DFT results

YAgSi [P-62m, no. 189] was studied in DFT-r2SCAN, where its formation energy equals -0.7 eV per atom.
Within DFT-PBEsol, ordered BaZr0.5Ti0.5O3 [Fm-3m, no. 225] is found to have a formation energy of -3.3 eV per atom.
Within DFT-HSE06, ordered Mg0.5Cd0.5Se [I41/amd, no. 141] is found to have a formation energy of -1.0 eV per atom.
Within DFT-PBEsol, Mg2Ge2PSb3 [C2] is found to have a formation energy of -0.1 eV per atom.
ordered Mg0.4Zn0.6S [I4/mmm, no. 139] was studied in r2SCAN+D3(BJ)-ATM, where its formation energy equals -1.1 eV per atom.
Ba2Sc2P2O [I4/mmm] was studied in DFT-PBEsol, where its formation energy equals -1.8 eV per atom.
TiPtAuAg [I-4m2] was studied in PET-MAD-S 1.6 (machine-learned potential), where its formation energy equals -0.4 eV per atom.
Within BLYP, CuVN2 [R-3m, no. 166] is found to have a formation energy of -0.3 eV per atom.